{"formula": "BiKTe₂", "sg": "R3m", "xc": "WC", "computed smallest valence-to-conduction band gap at the same k-point [eV]": 1.218}
{"formula": "K₂Li₂Se₄Ti", "sg": "C2/m", "xc": "HSE06", "computed smallest valence-to-conduction band gap at the same k-point [eV]": 1.071}
{"formula": "potassium hydrosulfide", "sg": "I4mm", "xc": "HSE06", "computed smallest valence-to-conduction band gap at the same k-point [eV]": 3.962}
{"formula": "HgPb₃Se₃Te", "sg": "R3m", "xc": "LDA", "computed smallest valence-to-conduction band gap at the same k-point [eV]": 0.948}
{"formula": "gallium niobate", "sg": "C2/m", "case": "(010) biaxial strain, ε = +3%", "xc": "DD-r²SCANH+SOC", "computed smallest valence-to-conduction band gap at the same k-point [eV]": 6.553}
{"formula": "Zn8SeTe7", "sg": "P-42m", "xc": "HSE06", "computed smallest valence-to-conduction band gap at the same k-point [eV]": 2.245}
{"formula": "cubic pyrochlore calcium pyrotantalate", "xc": "B3LYP+SOC", "computed smallest valence-to-conduction band gap at the same k-point [eV]": 4.002}
{"formula": "KLiS", "sg": "P4/nmm", "xc": "DD-r²SCANH", "computed smallest valence-to-conduction band gap at the same k-point [eV]": 5.298}
{"formula": "CaHN", "sg": "I4mm", "case": "lattice fixed to that of SrHN", "xc": "r²SCAN+D3(BJ)", "computed smallest valence-to-conduction band gap at the same k-point [eV]": 2.114}
{"formula": "BHS", "sg": "P2₁/m", "case": "lattice fixed to that of BSF", "xc": "LDA", "computed smallest valence-to-conduction band gap at the same k-point [eV]": 3.195}
{"formula": "AlB3N4", "sg": "Pm", "case": "-1.5% uniaxial strain along [001]", "xc": "HSE06", "computed smallest valence-to-conduction band gap at the same k-point [eV]": 5.015}
{"formula": "Ca₂CdO₃", "sg": "Immm", "xc": "vdW-DF3-opt2", "computed smallest valence-to-conduction band gap at the same k-point [eV]": 1.093}
{"formula": "BaCd₂O₂S₂Sr", "sg": "P3m1", "xc": "HSE06", "computed smallest valence-to-conduction band gap at the same k-point [eV]": 3.045}
{"formula": "O₆Pb₂ScTa", "sg": "Amm2", "xc": "HSE06", "computed smallest valence-to-conduction band gap at the same k-point [eV]": 3.951}
{"formula": "Cd₃MgS₃Se", "sg": "P3m1", "case": "at 2 GPa", "xc": "HSE06", "computed smallest valence-to-conduction band gap at the same k-point [eV]": 2.075}
{"formula": "Al₂BiInP₂", "sg": "I4̄m2", "case": "lattice fixed to that of InAl₂P₂Sb", "xc": "r2SCAN", "computed smallest valence-to-conduction band gap at the same k-point [eV]": 0.907}
{"formula": "HgMg₃S₆Zn₂", "sg": "P3m1", "xc": "HSE06", "computed smallest valence-to-conduction band gap at the same k-point [eV]": 2.243}
{"formula": "Si₃Sn", "sg": "R3m", "case": "(0001) biaxial strain, ε = +0.8%", "xc": "B1WC", "computed smallest valence-to-conduction band gap at the same k-point [eV]": 1.033}
{"formula": "KPSn", "sg": "P3m1", "xc": "ωB97X", "computed smallest valence-to-conduction band gap at the same k-point [eV]": 5.715}
{"formula": "rock salt magnesium selenide", "case": "+3.6% [001] uniaxial strain, lateral dimensions fixed", "xc": "PBEsol", "computed smallest valence-to-conduction band gap at the same k-point [eV]": 2.180, "measured": "unstrained MgSe (zinc blende, F-43m): band gap 4.05 eV (300 K)"}
{"formula": "barium disulfide", "sg": "Immm", "xc": "N12", "computed smallest valence-to-conduction band gap at the same k-point [eV]": 1.517}
{"formula": "Cl₆Na₂PbSr", "sg": "R3", "case": "strained +3.38% in shear between [112̄0] and [11̄00]", "xc": "DD-RSH-CAM+SOC", "computed smallest valence-to-conduction band gap at the same k-point [eV]": 6.351}
{"formula": "GaO₂SY", "sg": "P4mm", "xc": "DD-r²SCANH", "computed smallest valence-to-conduction band gap at the same k-point [eV]": 4.159}
{"formula": "Br₆InK₂Tl₃", "sg": "C2", "case": "(001) biaxial strain, ε = +0.5%", "xc": "B3PW91", "computed smallest valence-to-conduction band gap at the same k-point [eV]": 3.759}